Crystal  Space group  System  experiment  Functional  Remark  Result
RbAlBr5Cl  P1  -  -  r2SCAN  doubtful  orientationally averaged effective hole mass (harmonic average) 6.029 mₑ
silver  Fm-3m  biaxially strained by +3% in the (111) plane  unstrained Ag (Fm-3m): resistivity = 1.6 μΩ cm (300 K)  r2SCAN  -  ρ(300 K) 2.1 μΩ cm
As3 K1 Mg4  P4/mmm  same cell size and shape as KMg4Sb3  -  PBEsol  -  mean NN distance 2.881 Å; first-shell ⟨d⟩ at the As site 2.774 Å
Co2 Fe1 Ni1 Zr2  C2/m  same cell size and shape as Zr2Co2NiPd  -  optB86b-vdW  -  net spin moment 0.40 μ_B/atom